Calculated properties

Crystal; Space group; Theory; Calculated band gap [eV]
NiPd₅Cd₂; I4/mmm; MVS; 0.00